First-principles data

1. compacted SiO₂ glass, one NH3 molecule: transition-state theory on PBE0-D3(BJ) on r2SCAN+rVV10 geometries (remark: not checked against measurements; the glass is a bond-switching model; may hold only below about 10^5 Pa; uncertain by an order of magnitude or more; a real film may be far more permeable; in some cells a lower path may be missing, or one of the path's saddles is unconfirmed, so the barrier may be too low) log10 permeability in mol/(m s Pa) at 25 °C (dilute-gas limit, median of 5 cells) -34.7